Task: estimate the LAK on r2SCAN geometries result for Si-substituted InAs (F-43m, 3.12% Si occupancy on the As site, 5.6×10²⁰ cm⁻³) (neutral dopants in a periodic supercell, lattice constants fixed at the undoped r2SCAN+rVV10 values, without SOC) (remark: not checked against measurements).
Answer: Fermi level penetration into the valence band (rigid bands of the pure host, same hole density) 0.176 eV and N(EF) of the undoped host with rigid bands at the same hole concentration 4.9e+21 per eV per cm³

Task: estimate the TASK on r2SCAN+rVV10 geometries result for vanadium-doped 2H-WS2 (P63/mmc) at a doping level of 3.7×10²⁰ atoms/cm³ (2% W-site substitution) (layered bulk, periodic dopants (q = 0), undoped r2SCAN+rVV10 cell, w/o SOC) (remark: not checked against measurements).
Answer: Fermi level position below the valence band maximum 0.250 eV and depth of the Fermi level below the CBM 1.585 eV

Task: estimate the r2SCAN result for SiGe (F-43m) with Al on 3.12% of the Ge sites (7.3×10²⁰ cm⁻³) (ordered alloy, periodic array of neutral dopants, at the undoped r2SCAN lattice, no spin-orbit coupling) (remark: not checked against measurements).
Answer: Fermi level penetration into the valence band (rigid bands of the pure host, same hole density) 0.296 eV and N(EF) of the undoped host with rigid bands at the same hole concentration 4e+21 per eV per cm³

Task: estimate the TASK on r2SCAN geometries result for Fd-3m Si with [In_Si] = 1.5×10²¹ cm⁻³ (3.12% of lattice sites) (neutral dopants in a periodic supercell, undoped r2SCAN lattice parameters, without SOC) (remark: not checked against measurements).
Answer: hole Fermi energy (Ev − EF) with the acceptors replaced by host atoms and their holes compensated by jellium 0.444 eV

Task: estimate the TASK on r2SCAN geometries result for heavily doped Ge (Fd-3m) with Tl substituting for 0.781% of the host atoms (3.4×10²⁰ cm⁻³) (periodic charge-neutral doping, pristine r2SCAN lattice constants, SOC not included, using the L-valley conduction band edge) (remark: not checked against measurements).
Answer: hole Fermi energy (Ev − EF) with the acceptors replaced by host atoms and their holes compensated by jellium 0.235 eV

Q: What does HSE06 on r2SCAN geometries give for heavily doped Si (Fd-3m) with In substituting for 1.56% of the host atoms (7.7×10²⁰ cm⁻³) (neutral dopants in a periodic supercell, undoped r2SCAN lattice parameters, without SOC) (remark: not checked against measurements)?
A: The Fermi level position below the valence band maximum is 0.229 eV and the depth of the Fermi level below the CBM is 1.195 eV.

Task: estimate the LAK on r2SCAN+rVV10 geometries result for 2H-MoSe2 (P63/mmc) with As on 6.25% of the Se sites (2.0×10²¹ cm⁻³) (bulk layered crystal, periodic array of neutral dopants, at the undoped r2SCAN+rVV10 lattice, no spin-orbit coupling) (remark: not checked against measurements).
Answer: Fermi level penetration into the valence band (rigid bands of the pure host, same hole density) 0.464 eV and N(EF) of the undoped host with rigid bands at the same hole concentration 1.3e+22 per eV per cm³

Task: estimate the r2SCAN result for In-substituted SiGe (F-43m, 1.56% In occupancy on the Si site, 3.7×10²⁰ cm⁻³) (ordered alloy phase, periodic dopants in the neutral charge state, undoped r2SCAN lattice vectors, spin-orbit effects omitted) (remark: not checked against measurements).
Answer: hole Fermi energy (Ev − EF) with the acceptors replaced by host atoms and their holes compensated by jellium 0.190 eV

Q: What does TASK on r2SCAN geometries give for Si3Ge:B (P-4m2, [B] = 2.5×10²⁰ cm⁻³, 2.08% of Ge sites) (ordered alloy phase, periodic dopants in the neutral charge state, undoped r2SCAN lattice vectors, spin-orbit effects omitted) (remark: not checked against measurements)?
A: The hole Fermi energy (Ev − EF) with the acceptors replaced by host atoms and their holes compensated by jellium is 0.164 eV.

Task: estimate the LAK on r2SCAN geometries result for Ge (Fd-3m) with Al on 0.463% of the Ge sites (2.0×10²⁰ cm⁻³) (periodic array of neutral dopants, at the undoped r2SCAN lattice, no spin-orbit coupling, conduction band edge taken at L) (remark: not checked against measurements).
Answer: hole Fermi energy (Ev − EF) with the acceptors replaced by host atoms and their holes compensated by jellium 0.150 eV

Q: What does TASK on r2SCAN geometries give for the P-4m2 phase of Si3Ge in which gallium substitutes for 12.5% of the germanium atoms (1.5×10²¹ dopants per cm³) (ordered alloy phase, periodic dopants in the neutral charge state, undoped r2SCAN lattice vectors, spin-orbit effects omitted) (remark: not checked against measurements)?
A: The Fermi level penetration into the valence band (rigid bands of the pure host, same hole density) is 0.479 eV and the N(EF) of the undoped host with rigid bands at the same hole concentration is 5.3e+21 per eV per cm³.

Task: estimate the LAK on r2SCAN+rVV10 geometries result for tantalum-doped 2H-MoS2 (P63/mmc) at a doping level of 3.7×10²⁰ atoms/cm³ (2% Mo-site substitution) (layered bulk, periodic dopants (q = 0), undoped r2SCAN+rVV10 cell, w/o SOC) (remark: not checked against measurements).
Answer: hole Fermi energy (Ev − EF) with the acceptors replaced by host atoms and their holes compensated by jellium 0.243 eV